According to HSE06 on r2SCAN geometries, interstitial Co (Co_i) diffusion in N1 W1 (Pm-3m, cubic) (remark: a hybrid on so coarse a k-mesh is unreliable in a metal) has a magnetic moment of Co (at the transition state) of 1.89 μB.
According to r²SCAN, interstitial Co (Co_i) diffusion in Ti (P63/mmc, hexagonal) has a magnetic moment of Co (in the lowest state) of 0.0 μB, a relaxation volume (in the lowest state) of 12.6 Å³ and a shortest Co-Ti distance (in the lowest state) of 2.03 Å.
According to optB86b-vdW on r2SCAN geometries, substitutional Co (Co_Ru) in Ru (P63/mmc, hexagonal) has a magnetic moment of Co of 0.0 μB.